Simulation summary

rock-salt magnesium monoxide, Mg-site Zr, [defect] = 1×10²⁰ cm⁻³, q = +2, ignoring scattering from mobile carriers | r²SCAN + T-matrix and Boltzmann transport (remark: this method missed its lab check on dopants that give free carriers; the defect's scattering is probably a little low) | mean inverse phonon lifetime at 2 THz from defect-induced force-constant changes alone: 0.058 ns⁻¹ | mean inverse phonon lifetime at 3 THz from defect-induced force-constant changes alone: 0.49 ns⁻¹ | mean inverse phonon lifetime at 4 THz from defect-induced force-constant changes alone: 1.8 ns⁻¹ | mean inverse phonon lifetime at 6 THz from defect-induced force-constant changes alone: 11 ns⁻¹ | mean inverse phonon lifetime at 8 THz from defect-induced force-constant changes alone: 88 ns⁻¹ | mean inverse phonon lifetime at 12 THz from defect-induced force-constant changes alone: 190 ns⁻¹